Computed values

We ran r2SCAN on lanthanum nickel silicide (LaNi₂Si₂) [C2/c] and found that its net spin moment is 0.00 μ_B/atom.
We ran r2SCAN+U on MnCrTi(PO4)3 [R3c] (remark: the magnetic order is undecided) and found that its net spin moment is 0.11 μ_B/atom.
When thorium silicide (Th₃Si₂) [P4/mbm] is calculated with r2SCAN, the net spin moment is 0.00 μ_B/atom.
When Ho₂CF₂ [P3̄m1] is calculated with HSE06+D3 (remark: 4f moments left out), the net spin moment is 0.00 μ_B/atom.
When BaLa4Cu4FeO13 [P4/m] is calculated with r2SCAN, the net spin moment is 0.00 μ_B/atom.
We ran r2SCAN on lanthanum nickel arsenide (La₃Ni₄As₄) [Immm] and found that its net spin moment is 0.00 μ_B/atom.
When thallium mercury selenide (Tl₂HgSe₂) [Pbam] is calculated with rev-vdW-DF2, the net spin moment is 0.00 μ_B/atom.
We ran r2SCAN on Hf2CuGe4 [Cmcm] and found that its net spin moment is 0.00 μ_B/atom.